First-principles data

CCSD(T)//ωB97X-D3(BJ) predicts that the gas-phase dissociative electron attachment e⁻ + SbH2(NEt2) → SbH2⁻ + NEt2 (remark: not checked against measurements) has a thermochemical threshold Eth(0 K) of 0.70 eV.
RPBE-D3//r2SCAN+rVV10 gives HBr adsorbed on bare tetragonal SrTiO3(001) with TiO2 termination (coverage 0.83 per nm², reacted: split into Br (on Ti) and H (on O), 1 Br-H bond opened) (remark: not checked against measurements; the real surface's reconstruction is left out; other products may be lower) a ΔE_ads, reactive, from the gas phase (exothermic < 0) of -1.89 eV.
rev-vdW-DF2 predicts that surface Ni(PF3)4 splitting into Ni(PF3)3 and PF3, all adsorbed, on Ni/Si-terminated NiSi(111) precovered with 5.2 Cl per nm² (1.54 nm² cell) (remark: this method missed its lab check on clean surfaces' barriers; the barrier may be too high, as the path starts above the reactants' lowest state; the layer rearranges into a higher form than its reference, and a lower one may exist; the search may have missed a lower arrangement of the layer) has an ETS − EIS, with the adsorbed reactant as initial state of 1.60 eV and a transition-state energy referenced to the vapour-phase reactant of 1.09 eV.
r2SCAN on r2SCAN+rVV10 geometries predicts that a surface Ir atom (bonded to 9 Ir, and to In of the adsorbate; level with the adsorbate-free surface's top heavy atom) beside intact adsorbed InCl3 on adsorbate-free Ir (111) facet (coverage 0.98 per nm²) (remark: at best metastable, as a reacted form is lower) has an atoms-in-molecules (AIM) charge on Ir in the ground state of -0.28 e and a Q_Bader of Ir (final state, incl. core-hole charge) of -0.43 e.
RPBE on rescaled r2SCAN geometries predicts that an unsupported Ø 1.34 nm nanowire with [100] axial orientation, made of Ru2Al3 (I4/mmm) (32 atoms per repeat, as Al19Ru13, in a competing nonmagnetic state) (remark: its moments gain little, and may vanish with more k-points) has a total energy per 32-atom cell referenced to the spin configuration whose moments reach 0.13 μB and add up to 0.17 μB of 0.001 eV.
r2SCAN gives a Zn atom (bonded to 4 O; 3.31 Å from the defect) at an O vacancy holding one H (charge +1; as H on metal; the missing O was bonded to 1 In and 2 Zn; nearest metals Zn at 1.7 Å, Zn at 1.9 Å, In at 2.2 Å, Zn at 3.3 Å and Zn at 3.5 Å) in amorphous In-Zn oxide (In:Zn = 1:1) (remark: not checked against measurements; a learned potential made the glass; without the cell's charged background, about 0.2 eV higher per unit of positive charge; with the core hole its sign may differ) a Zn 1s binding energy shift in the initial-state approximation, relative to the Zn mean in the pristine film of -0.14 eV and an initial-state zinc 1s core-electron binding energy minus that of the same atom without the defect of 0.20 eV.
r2SCAN + T-matrix and Boltzmann transport gives an interstitial Ni atom (Ni(i)) in monoclinic gallia (charge +2, 2 unpaired electrons, no free-carrier scattering, averaged over directions) (remark: this method missed its lab check on dopants that give free carriers; the defect's scattering is probably a little low; leaves out scattering by the defect's spin or reorientation) a κL at 300 K with 1 × 10¹⁷ defects/cm³ of 18.7 W m-1 K-1, a 300 K lattice thermal conductivity at a defect density of 1E18 cm-3 of 18.6 W m-1 K-1, a κL at 300 K with 1 × 10¹⁹ defects/cm³ of 18.0 W m-1 K-1, a κL at 300 K with 1 × 10²⁰ defects/cm³ of 14.1 W m-1 K-1 and a κ_lat(300 K) at a defect concentration of 1×10²¹ cm⁻³ of 7.52 W m-1 K-1.
HISS gives interstitial hydrogen near the interface between amorphous La2O3 and the underlying amorphous SiO2 (4.0 Å into the amorphous La2O3 from interface 1, bonded to 1 O at charge +2, bonded to 2 La at charge -1) (remark: one site in one model; a metastable level in HSE06; the glass itself may hold the carrier; the H stays a proton, with its electrons on the stack's own atoms; a charge may be bound only by the small cell; the same calculation in HSE06 missed its lab check) an Et − Ev (+1/0), a-La2O3 of 4.65 eV.